BeGa2Te2 (I41/amd) | r2SCAN+rVV10 | heat of formation: -0.3 eV per atom
NaScGaZr2N5 (P3m1) | r2SCAN | mean atomic volume: 12 Å³ per atom
GaHfN (P3m1) | r2SCAN | mass per unit volume: 10.23 g/cc | energy relative to competing phases: 148 meV/atom | cohesive energy: 5.79 eV per atom | Fermi-level density of states: 0.25 per eV per atom
Ba2GaO3 (Pc) | r2SCAN | mean atomic volume: 20 Å³ per atom